DFT results

Task: estimate the HSE06 result for Tl2MgF8 (C2/m).
Answer: calculated lowest direct bandgap 4.30 eV, calculated band gap with SOC 4.32 eV and calculated smallest same-k valence-to-conduction gap with SOC 4.32 eV

Q: What does HSE06 give for RbPr(CO3)2 (C2/c) (remark: 4f levels left out)?
A: The calculated lowest direct bandgap is 5.98 eV.

Q: What does HSE06 give for CdZnTiO4 (Cmcm)?
A: The calculated lowest direct bandgap is 4.40 eV and the calculated band gap with SOC is 4.16 eV.

Task: estimate the HSE06 result for Rb3Np(PO4)2 (C2/m).
Answer: calculated lowest direct bandgap 3.26 eV

Q: What does HSE06 give for Ba2Ni(BO3)2 (C2/m)?
A: The calculated lowest direct bandgap is 5.26 eV.

Q: What does HSE06 give for Fr3Am(PO4)2 (P-3m1)?
A: The calculated lowest direct bandgap is 3.54 eV.

Task: estimate the HSE06 result for C14H18Br2N2S2 (P-1).
Answer: calculated lowest direct bandgap 3.09 eV and calculated band gap with SOC 3.00 eV

Task: estimate the HSE06 result for Rb2Nb3Cl9 (C2/m).
Answer: calculated lowest direct bandgap 1.59 eV and calculated band gap with SOC 1.53 eV